Simulation summary

MoO2Cl2 adsorbed on AlN(0001), with OH on three in four of the top Al atoms and H2O on the rest, coverage 1.00 per nm², intact
functional: HSE06-D3//r²SCAN+rVV10
remark: not checked against measurements; the slab has an unscreened polarization field; the surface is metastable, as it has a lower form
adsorption energy, defined as E(adsorbate/surface) − E(surface) − E(free adsorbate): -1.08 eV

the reaction Al(hfac)(CH3)* → Al(CH3)* + hfac* on Al/Cu-terminated θ-CuAl2(101), hfac: hexafluoroacetylacetonate
functional: harmonic transition-state theory on rev-vdW-DF2
remark: this method missed its lab check on barriers; the surface itself rearranges; the saddle has no imaginary mode on a rigid slab
log10 of the reverse rate constant in s⁻¹ at 300 °C, per site at unit coverages: 9.3

(101)-oriented alpha-cristobalite SiO2 with 4.9 surface NH2 sites per nm², band of the torsion of CH3 bonded to N (mixed with the Hf-N stretch of N bonded to two C and Hf; one mode per cell) at the reacting site after the step N-H* + Hf(NEtMe)4 → N-Hf(NEtMe)3* + HNEtMe, 1.6 nm² surface cell
functional: r²SCAN+rVV10
remark: one of several forms of this termination; the product may have lower forms
relative contribution of the named vibration to the band: 38 %

IGZO (P2/m), tungsten replacing gallium, Ga and Zn ordered in rows, charge +2, spin 1/2, about Cs symmetry, nucleus: Zn with 4 O at 1.92 to 2.06 Å, 3.3 Å from the atom with the most spin, mean of 2 alike
functional: DD-PBE0 on HSE06 geometries
remark: sensitive to the k-mesh
quadrupole coupling constant of ⁶⁷Zn: 14.4 MHz
site spin magnetisation (Voronoi-cell integration): 0.001 electrons

gallium arsenide, interstitial lithium paired with copper replacing gallium, charge -1, C3v symmetry, local vibrational mode: the 2nd highest of 2, 2-fold degenerate
functional: HSE06 at r²SCAN's lattice
harmonic frequency calculated in the 64-atom host supercell with one k-point: 354 cm⁻¹

interstitial W atom in hydrogenated amorphous silicon containing 10 at.% hydrogen, most stable site in each amorphous cell, cell-averaged
functional: r²SCAN
remark: not checked against measurements; a learned potential made the glass; charge or spin leaves the guest in some cells
(1+/0) thermodynamic transition level above the valence band edge: 0.36 eV

heavily selenium-doped GaSb (F-43m, 1.1×10²¹ dopant atoms/cm³ on 6.25% of the antimony sites), without spin-orbit coupling, r2SCAN+rVV10 cell size and shape kept as before doping, periodically spaced neutral dopants
functional: LAK on r²SCAN geometries
remark: not checked against measurements
ΔE_V on doping (host-core aligned): -0.150 eV
spectral weight retained by the valence band edge: 94 %
Se share of the VB edge: 2.2 %
change in CBM energy due to doping, with the host atom cores as reference: -0.392 eV
conduction-band-edge spectral weight after doping: 84 %
Se share of the CB edge: 4.2 %

amorphous Ga2O3, Ga atom (bonded to 4 O at 1.84 to 1.91 Å), defect-free, quenched sample 7
functional: r²SCAN with semicore states
remark: such values missed their lab check; a learned potential made the glass
quadrupole interaction constant C_Q of the ⁷¹Ga nucleus: 19.6 MHz

LaCl3(10-10), reaction La(C2H5)2* + Cl* + C2H6(g) → La(C2H5)3* + HCl(g) at a top La atom (originally bonded to 8 Cl), 1.96 nm² supercell
functional: ωB97M-V//r²SCAN+rVV10
remark: not checked against measurements
ΔE_uptake of the ligand: 3.42 eV

tantalum nitride (P-62m), vacancy-mediated migration of tungsten, substituting for Ta, as a complex with a vacant Ta site
functional: r²SCAN
remark: not checked against measurements; may not be converged with the cell's size
impurity–vacancy binding energy (positive if attractive): 0.46 eV

aqueous conversion of [Hg(NO3)(OH)(H2O)2] (distorted seesaw, singlet, ligand bound by 1 O) to [Hg(NO3)(OH)(H2O)] (T-shaped, singlet, ligand bound by 1 O), balanced by liquid water; ligand, in any protonation state: nitrate
functional: ωB97M-V/SMD//B3LYP-D4 with no outer waters
remark: not checked against measurements
standard-state Gibbs free energy change (25 °C): -4.0 kJ/mol

GaN:Zr (P6_3mc, N_Zr = 6.1×10²⁰ cm⁻³, substitutional on 1.39% of the Ga sublattice), periodic neutral impurities, r2SCAN lattice of the undoped host, spin-orbit coupling neglected
functional: r²SCAN
remark: not checked against measurements
E_F − E_C: 0.947 eV

alpha-quartz GeO2 (P3121), La migration by the interstitial mechanism, path: the lowest for long-range travel along one line, charge +3
functional: r²SCAN
remark: not checked against measurements
activation energy for migration: 0.36 eV

magnesium at the coherent Ir(111)//Ru(0001) interphase boundary, one solute per 0.77 nm² of interface, lattice-matched at 1:1 surface cells with a 0° twist, mismatch strain of 0.5% and 0.5% taken up by Ru
functional: r²SCAN
remark: this method missed its lab check; an idealized interface, with no sites tried inside the Ru; the conductor would break within itself first
Rice-Wang ΔW_sep per solute, solute retained on the cleaved Ir surface (< 0 embrittling): -0.75 eV
ΔW_sep per unit area, solute staying with the Ir slab on separation: -0.16 J/m²

the aqueous cleavage of the Si-N bond of Si(NHSiH3)(OH)2-NHSiH3 (a cluster model of silicon nitride) by water (helped by H3PO4), 3 further explicit waters, etchant at 1 mol/L, associative path
functional: PBE0-D3(BJ)/SMD//B3LYP-D4
remark: this method missed its lab check; another of the molecules may react from a side branch more easily; ωB97M-V's Si-N barriers are far below those from measured etch rates
Gibbs free energy barrier at 25 °C (largest rise from the reactants or any preceding minimum): 50.3 kJ/mol

a-InZnO (In:Zn = 5:1), In atom (with a share of the trapped electrons; neighbours O at 2.06, 2.14 and 2.21 Å; nearest metal In at 2.94 Å; 1.52 Å from the defect) at an O vacancy with one H 2.8 Å away (charge -1; as H on metal; the missing O was bonded to 3 In; the metals nearest to the vacant site are In at 1.5 Å, In at 1.9 Å, In at 2.3 Å, In at 2.8 Å and In at 3.4 Å)
functional: LAK ΔSCF on r²SCAN geometries
remark: not checked against measurements; a learned potential made the glass; metals trap two of the electrons, and in HSE06 such forms are almost never as stable as charge +1; without the cell's charged background, about 0.2 eV higher per unit of positive charge
XPS chemical shift ΔE_b of the In 3d level relative to its mean in the defect-free film: 0.15 eV